{"compound": "3C-carborundum", "space_group": "F4̄3m", "system": "Fᵢ center, charge state -1", "method": "HSE06 (partly with r²SCAN force constants) + T-matrix", "remark": "not checked against measurements; the defect's scattering is probably a little low; a charged defect's resonance can depend on the cell's size", "first (lowest) phonon-scattering resonance frequency, from phase shifts, whether sharp or broad [THz]": 13}
{"compound": "wurtzite GaN", "space_group": "P63mc", "system": "S on N's site, charge +1", "method": "r²SCAN + T-matrix", "remark": "not checked against measurements; the defect's scattering is probably a little low; a charged defect's resonance can depend on the cell's size", "first (lowest) phonon-scattering resonance frequency, from phase shifts, whether sharp or broad [THz]": 4.0}
{"compound": "zinc blende Ge₀.₅Si₀.₅", "system": "P_Ge center, ordered cell, defect charge +1", "method": "PBEsol (partly with r²SCAN force constants) + T-matrix", "remark": "not checked against measurements; the real, disordered material conducts heat much less well", "first (lowest) phonon-scattering resonance frequency, from phase shifts, whether sharp or broad [THz]": 4.4}
{"compound": "beta-trisilicon tetranitride", "system": "As_Si center, -3 charge state, As relaxes to an interstitial-like position next to the vacated site", "method": "PBEsol (partly with r²SCAN force constants) + T-matrix", "remark": "not checked against measurements; the defect's scattering is probably a little low; a charged defect's resonance can depend on the cell's size; this method makes the pure crystal's conductivity far too high", "first (lowest) phonon-scattering resonance frequency, from phase shifts, whether sharp or broad [THz]": 2.7}
{"compound": "magnesia", "system": "Pt_Mg center, charge state 0, 2 unpaired spins", "method": "PBEsol (partly with r²SCAN force constants) + T-matrix", "remark": "not checked against measurements; leaves out scattering by the defect's spin or reorientation", "first (lowest) phonon-scattering resonance frequency, from phase shifts, whether sharp or broad [THz]": 3.2}
{"compound": "aluminium antimonide", "system": "Zr_Al center, charge state +1", "method": "r²SCAN + T-matrix", "remark": "not checked against measurements; the defect's scattering is probably a little low; a charged defect's resonance can depend on the cell's size", "first (lowest) phonon-scattering resonance frequency, from phase shifts, whether sharp or broad [THz]": 1.5}
{"compound": "ZnInGaO4", "space_group": "R3m", "system": "Au on Ga's site, ordered model, neutral", "method": "r²SCAN + T-matrix", "remark": "not checked against measurements; the real, disordered material conducts heat much less well", "first (lowest) phonon-scattering resonance frequency, from phase shifts, whether sharp or broad [THz]": 1.7}
{"compound": "aluminium nitride", "system": "Ni_Al center, q = -1, 2 unpaired spins", "method": "r²SCAN + T-matrix", "remark": "not checked against measurements; the defect's scattering is probably a little low; a charged defect's resonance can depend on the cell's size; leaves out scattering by the defect's spin or reorientation", "first (lowest) phonon-scattering resonance frequency, from phase shifts, whether sharp or broad [THz]": 3.7}
{"compound": "bixbyite indium sesquioxide", "system": "Siᵢ center, charge state +4", "method": "PBEsol (partly with r²SCAN force constants) + T-matrix", "remark": "not checked against measurements; the defect's scattering is probably a little low; a charged defect's resonance can depend on the cell's size", "first (lowest) phonon-scattering resonance frequency, from phase shifts, whether sharp or broad [THz]": 2.0}
{"compound": "monoclinic zirconium oxide", "space_group": "P2₁/c", "system": "In_Zr center, charge state -1", "method": "HSE06 (partly with r²SCAN force constants) + T-matrix", "remark": "not checked against measurements; the defect's scattering is probably a little low; a charged defect's resonance can depend on the cell's size; the host's anharmonic force constants fit less well than usual", "first (lowest) phonon-scattering resonance frequency, from phase shifts, whether sharp or broad [THz]": 8.4}
{"compound": "rutile SnO2", "space_group": "P42/mnm", "system": "interstitial Fe, charge +2, 4 unpaired electrons", "method": "PBEsol (partly with r²SCAN force constants) + T-matrix", "remark": "not checked against measurements; the defect's scattering is probably a little low; a charged defect's resonance can depend on the cell's size; leaves out scattering by the defect's spin or reorientation", "first (lowest) phonon-scattering resonance frequency, from phase shifts, whether sharp or broad [THz]": 2.5}
{"compound": "C", "space_group": "Fd-3m", "system": "interstitial Fe, charge -2", "method": "HSE06 (partly with r²SCAN force constants) + T-matrix", "remark": "not checked against measurements; from a small supercell, whose images affect the defect strongly", "first (lowest) phonon-scattering resonance frequency, from phase shifts, whether sharp or broad [THz]": 8.2}
{"compound": "corundum-type gallia", "system": "La_Ga center, charge-neutral defect, La displaced from the lattice site after relaxation", "method": "r²SCAN + T-matrix", "remark": "not checked against measurements; the change in the bonds probably reaches beyond the atoms calculated", "first (lowest) phonon-scattering resonance frequency, from phase shifts, whether sharp or broad [THz]": 2.8}
{"compound": "cubic boron monophosphide", "system": "As_B center, charge state +2", "method": "PBEsol (partly with r²SCAN force constants) + T-matrix", "remark": "not checked against measurements; from a small supercell, whose images affect the defect strongly", "first (lowest) phonon-scattering resonance frequency, from phase shifts, whether sharp or broad [THz]": 4.9}
{"compound": "gallium(III) arsenide", "system": "Hᵢ center, charge state -1", "method": "PBEsol (partly with r²SCAN force constants) + T-matrix", "remark": "not checked against measurements; the defect's scattering is probably a little low; a charged defect's resonance can depend on the cell's size; from a small supercell, whose images affect the defect strongly", "first (lowest) phonon-scattering resonance frequency, from phase shifts, whether sharp or broad [THz]": 1.4}